Computed values

According to PBEsol, PbHg4SeTe4 [Imm2] has a conduction-band effective mass of 0.26 m_e.

According to PBEsol, LaNi2S4 [I41/a] (spins alternating (110) planes) has a mass density of 5.099 g cm⁻³ and a mean nearest-neighbour distance of 2.280 Å.

At the r2SCAN+D3(BJ) level, C16H12N8O2 [P-1] shows a volume per atom of 9.5 Å³ per atom.

According to optB88-vdW, infinite-layer SrCuO2 (-0.75% [001] uniaxial strain) has a DOS within ~0.2 eV of E_F of 0.175 states/eV per atom and an avg. Fermi velocity v_F of 6.882 10⁵ m/s.

At the HISS level, LuV2 [P6/mmm] (at the lattice parameters of UV2) shows a DOS within ~0.2 eV of E_F of 0.622 states/eV per atom and an avg. Fermi velocity v_F of 3.207 10⁵ m/s.

At the LAK level, LaMnSb2 [P4/nmm] shows a DOS within ~0.2 eV of E_F of 0.644 states/eV per atom and a largest on-site spin moment of 4.047 μ_B.

According to HSE06, Hf6CrOsRu4 [Immm] (remark: doubtful) has an enthalpy of formation of -0.77 eV per atom.

At the r2SCAN level, Ca3Cd [Cmcm] shows a DOS within ~0.2 eV of E_F of 1.014 states/eV per atom.

According to LDA, Rh2B3 [P63/mmc] has a computed bandgap energy of 0.00 eV.

At the EAM (force field) level, TaTiCo2 [P4/mmm] (-3% uniaxial strain along [001]) shows a volume per atom of 14.1 Å³ per atom.

According to PET-OMat-S (machine-learned potential), LaRhNiSnSb [P4/nmm] has an enthalpy of formation of -0.76 eV per atom.

According to PBEsol, CuFeBi [P4/nmm] (remark: doubtful) has a magnetocrystalline anisotropy energy (MAE, easy axis positive) of -0.226 meV per atom and a MCA energy density (+ easy axis, − easy plane) of -2.159 MJ/m³.